DFT results

r²SCAN run on monoclinic hafnia [P21/c, no. 14], C_O-Y_Hf associate finished: metastable trap level E_t − E_v (+3/+4) = 0.90 eV, metastable trap level E_t − E_v (+1/+2) = 2.45 eV, metastable trap level E_t − E_v (0/+1) = 2.14 eV, metastable acceptor ionization energy (-1/0) = 2.68 eV, metastable trap level E_t − E_v (-2/-1) = 2.42 eV